First-principles data

We ran MEAM (force field) on Fe5CoNi4 in P4/m (remark: doubtful: it relaxed to a cell whose proportions differ from the given one's by over 8%) and found that its minimum optical phonon frequency ω_min at the Γ point (imaginary modes negative) is 145.7 cm⁻¹.